IrNb9 in C2/m, No. 12 by PET-OMat-S (machine-learned potential) -> shear modulus (Hill average) 38.86 GPa, Young's modulus (Hill average) 109.2 GPa, Poisson's ratio (Hill average) 0.405, longitudinal speed of sound in a polycrystal 5.033 km/s, transverse speed of sound in a polycrystal 2.013 km/s, elastic Debye temperature 260.0 K
NiPd2IrSi4 in Pm, No. 6 by SevenNet-l3i5 (machine-learned potential) -> shear modulus (Hill average) 41.55 GPa, Young's modulus (Hill average) 115.0 GPa, Poisson's ratio (Hill average) 0.384, longitudinal speed of sound in a polycrystal 5.136 km/s, transverse speed of sound in a polycrystal 2.228 km/s, elastic Debye temperature 308.8 K
PtNi3Ta8 in Ibam, No. 72 by EAM (force field) -> shear modulus (Hill average) 54.32 GPa, Young's modulus (Hill average) 147.3 GPa, highest zone-centre vibration of the computed cell 283.9 cm⁻¹, energy relative to the P422 order -0.253 meV/atom, Poisson's ratio (Hill average) 0.356, longitudinal speed of sound in a polycrystal 3.926 km/s
Ag6AuCuSc4 in I4mm, No. 107 by PET-OMat-S (machine-learned potential) -> shear modulus (Hill average) 37.29 GPa, Young's modulus (Hill average) 98.52 GPa, elastic constant C11 170.1 GPa, elastic constant C12 31.02 GPa, elastic constant C13 66.20 GPa, elastic constant C33 161.2 GPa
IrLi2Na2O4 in C2/m, No. 12 by PET-OMat-S (machine-learned potential) -> shear modulus (Hill average) 48.38 GPa, Young's modulus (Hill average) 119.0 GPa, Poisson's ratio (Hill average) 0.230, longitudinal speed of sound in a polycrystal 5.235 km/s, transverse speed of sound in a polycrystal 3.102 km/s, elastic Debye temperature 451.8 K
HfZnF6 in P-31c, No. 163 by SevenNet-0 (machine-learned potential) -> shear modulus (Hill average) 26.59 GPa, Young's modulus (Hill average) 60.48 GPa, elastic constant C11 49.75 GPa, elastic constant C12 6.31 GPa, elastic constant C13 16.62 GPa, elastic constant C33 84.35 GPa
YSeCl in Pmmn, No. 59 by MACE-MPA-0+D3(BJ) (machine-learned potential) -> shear modulus (Hill average) 13.54 GPa, Young's modulus (Hill average) 34.77 GPa, Poisson's ratio (Hill average) 0.284
AlCuW in Imma, No. 74 by EAM (force field) -> shear modulus (Hill average) 59.32 GPa, Young's modulus (Hill average) 159.5 GPa, Poisson's ratio (Hill average) 0.345, longitudinal speed of sound in a polycrystal 4.906 km/s, transverse speed of sound in a polycrystal 2.389 km/s, elastic Debye temperature 326.9 K
CuCrS2 in P63/mmc by MACE-MPA-0 (machine-learned potential) -> shear modulus (Hill average) 23.57 GPa, Young's modulus (Hill average) 64.06 GPa, elastic constant C11 97.40 GPa, elastic constant C12 41.86 GPa, elastic constant C13 52.95 GPa, elastic constant C33 255.9 GPa
H5NCl2 in Imm2, No. 44 by SevenNet-l3i5+D3(BJ) (machine-learned potential) -> shear modulus (Hill average) 4.38 GPa, Young's modulus (Hill average) 12.12 GPa, Poisson's ratio (Hill average) 0.383
Ni4Nb in R-3m, No. 166 by PET-OMat-S (machine-learned potential) -> shear modulus (Hill average) 51.69 GPa, Young's modulus (Hill average) 141.3 GPa, elastic constant C11 244.4 GPa, elastic constant C12 155.7 GPa, elastic constant C13 113.8 GPa, elastic constant C33 335.1 GPa
La2PAs in Fd-3m, No. 227 by PET-OMat-S (machine-learned potential) -> shear modulus (Hill average) 38.27 GPa, Young's modulus (Hill average) 96.59 GPa, highest zone-centre vibration of the computed cell 243.8 cm⁻¹, energy relative to the R-3m order -0.018 meV/atom, Poisson's ratio (Hill average) 0.262, longitudinal speed of sound in a polycrystal 4.623 km/s
InAu4Ba2Si3 in P-4m2, No. 115 by PET-OMat-S (machine-learned potential) -> shear modulus (Hill average) 21.84 GPa, Young's modulus (Hill average) 59.48 GPa, elastic constant C11 88.85 GPa, elastic constant C12 51.91 GPa, elastic constant C13 68.73 GPa, elastic constant C33 99.41 GPa
CdK2Ge in Cmcm, No. 63 by LDA -> shear modulus (Hill average) 11.58 GPa, Young's modulus (Hill average) 29.51 GPa, Poisson's ratio (Hill average) 0.274, longitudinal speed of sound in a polycrystal 3.210 km/s, transverse speed of sound in a polycrystal 1.791 km/s, elastic Debye temperature 190.5 K
Sn3BaO4 in P-62c, No. 190 by MACE-MPA-0 (machine-learned potential) -> shear modulus (Hill average) 18.64 GPa, Young's modulus (Hill average) 48.44 GPa, elastic constant C11 51.61 GPa, elastic constant C12 34.76 GPa, elastic constant C13 22.00 GPa, elastic constant C33 111.2 GPa
ZnMnBa2O2SeS in P3m1, No. 156 by MACE-MPA-0 (machine-learned potential) -> shear modulus (Hill average) 23.09 GPa, Young's modulus (Hill average) 60.13 GPa, elastic constant C11 86.03 GPa, elastic constant C12 43.35 GPa, elastic constant C13 32.72 GPa, elastic constant C33 70.91 GPa